Computed values

Calculations on PbGeN6Br2 (No. 6) with DFT-LDA (remark: doubtful: it includes the strain energy of another functional's geometry) yield a formation energy of -0.1 eV atom⁻¹.

Calculations on a (100) film of Hf4Se (about 8 Å thick, with Sn for the outermost Hf) with HSE12s (remark: doubtful: this k-mesh is coarse for a metal) yield an electron work function of 4.6 eV.

Calculations on the (11-20) surface of CoAg2Cu3 (P-3m1) (8.0 Å film) with EAM (force field) yield a surface formation energy of 1.4 J m-2.

Calculations on molybdenum replacing tin (Mo_Sn) in fluorite-type PtSn2 (1 in every 16 substituted) with r²SCAN yield a lattice parameter along the a axis of 6.455 Å, a ⟨d⟩ from the doped site to its 4 NNs of 2.727 Å and a per-atom volume change ΔV/V_0 of -1.398 %.

Calculations on CaAgGe2 (No. 62) with GGA-PBEsol yield a lowest optical phonon frequency at Γ (imaginary shown as negative) of 31.62 1/cm.

With SevenNet-l3i5 (machine-learned potential), we obtain for InGaZnO4 (No. 160) an atomic volume of 12 Å³/atom.

With r2SCAN+SOC, we obtain for the (100) surface of BaGa3Al (I4mm) (6.8 Å film) an average DOS within approximately ±0.2 eV of the Fermi level of 0.551 states/eV per atom.

Calculations on a neutral copper-on-bismuth antisite (Cu_Bi) (8-fold site) in CuTi2Bi3 (No. 115) (simulation box of 24 atoms) with r²SCAN yield a mean radial shift ⟨Δr⟩ of the defect's first neighbours (negative if inward) of -0.120 Å and a maximum displacement of a host atom from its unrelaxed position of 0.242 Å.

Calculations on P substituting for Ge (site 3 of 3) in Ge5Si3 (P-4m2) (1 in 20) with HSE (remark: doubtful: the k-mesh, or the interpolation on it, may be too coarse) yield a theoretical widest DOS gap near the Fermi level E_F of 0.810 eV.

With DFT-LDA, we obtain for a freestanding sheet of BiSeBr (No. 156) (thickness 1 layer) a reciprocal of the direction-averaged inverse hole effective mass of 0.832 m_0.

Calculations on silicon replacing arsenic (Si_As) (site 1 of 5) in As5Te7I (No. 1) (1 in every 10 substituted) with DFT-LDA (remark: doubtful: it includes the strain energy of another functional's geometry) yield a ΔE_sub of 0.3 eV.

With HSE, we obtain for the (11-20) facet of La4Zn3Ga (No. 166) (7.8 Å thick film) (remark: doubtful: the cell's symmetry or starting geometry may have kept it from a lower structure) an electron work function of 3.1 eV.

With r²SCAN, we obtain for LiCu2TaSe4 (P-42m) (remark: doubtful) a reciprocal of the direction-averaged inverse hole effective mass of 0.721 m_0.

With MS1, we obtain for the (001) facet of Pt2GaSi (No. 11) (6.2 Å thick film) an average DOS within approximately ±0.2 eV of the Fermi level of 0.374 states/eV per atom.

With r2SCAN+D3(BJ)-ATM, we obtain for a freestanding sheet of Ta2Te3 (No. 12) (thickness 1 layer) (remark: doubtful: it includes the strain energy of another functional's geometry) a formation energy of -0.3 eV atom⁻¹.

With LDA+U, we obtain for TiVO4 (Pmc21) a maximum atom-resolved spin moment of 1.019 Bohr magnetons.

Calculations on the (100) facet of TiNi2Al5 (No. 139) (3.9 Å thick film) with HSE12s yield an average DOS within approximately ±0.2 eV of the Fermi level of 0.616 states/eV per atom.

Calculations on GaAlB2P4 (No. 8) with optB88-vdW yield a reciprocal of the direction-averaged inverse hole effective mass of 0.296 m_0.

With GGA-PBEsol, we obtain for the neutral indium vacancy (V_In) (site 3 of 8) in ordered InP0.375As0.625 (No. 160) (simulation box of 48 atoms) a maximum atom-resolved spin moment of 0.184 Bohr magnetons.

Calculations on the (001) facet of SrPo (No. 225) (10.1 Å thick film) with HSE yield an IP of 4.8 eV.

With HSE, we obtain for the (100) surface of HgZn2Te3 (I-4m2) (6.6 Å film) an E_vac − E_CBM of 3.5 eV.

Calculations on carbon replacing boron (C_B) in SrCaPt8B2 (No. 191) (C doping level: 16.7%) with HSE yield an average DOS within approximately ±0.4 eV of the Fermi level of 0.349 states/eV per atom.

Calculations on molybdenum replacing niobium (Mo_Nb) in cubic perovskite BaNbO3 (No. 221) (1 in every 8 substituted) with r²SCAN yield a lattice parameter along the a axis of 4.098 Å, a ⟨d⟩ from the doped site to its 6 NNs of 2.089 Å and a per-atom volume change ΔV/V_0 of -0.134 %.

With HSE, we obtain for MgHg2ZnS4 (R3m) a theoretical E_g (direct) of 1.547 eV.

Calculations on S substituting for N (next to 6 W) in W2MoN3 (P-6m2) (1 in 12) with rVV10 (remark: doubtful: it includes the strain energy of another functional's geometry) yield a ΔE_sub of 2.2 eV.

With DFT-LDA, we obtain for the (100) facet of Pb2CdS3 (No. 44) (4.2 Å thick film) an E_vac − E_CBM of 3.6 eV.

Calculations on the (11-20) surface of Co4NiCu2 (R3m) (3.7 Å film) with WC yield an average DOS within approximately ±0.2 eV of the Fermi level of 1.286 states/eV per atom and a maximum atom-resolved spin moment of 1.958 Bohr magnetons.

Calculations on the (001) facet of Mn3P (No. 63) (5.2 Å thick film) with GGA-PBEsol (remark: not the ground state; doubtful) yield an average DOS within approximately ±0.2 eV of the Fermi level of 1.018 states/eV per atom, a spin polarisation near the Fermi level of -12.31 % and a maximum atom-resolved spin moment of 2.509 Bohr magnetons.

Calculations on Ta2VO6 (No. 136) with r2SCAN+rVV10 (remark: not the ground state) yield a theoretical widest DOS gap near the Fermi level E_F of 0.330 eV and a theoretical E_LUMO − E_HOMO of 0.330 eV.

With optB88-vdW, we obtain for Zr3Pt2AuAl3 (P31m) an average DOS within approximately ±0.4 eV of the Fermi level of 0.549 states/eV per atom.

With r2SCAN+SOC, we obtain for lead replacing niobium (Pb_Nb) (5-fold site) in BaNb4O6 (No. 123) (Pb doping level: 25%) an average DOS within approximately ±0.4 eV of the Fermi level of 0.134 states/eV per atom.

Calculations on yttrium replacing rhodium (Y_Rh) in WRh3 (No. 194) (1 in every 18 substituted) with HSE12 yield an average DOS within approximately ±0.4 eV of the Fermi level of 0.421 states/eV per atom.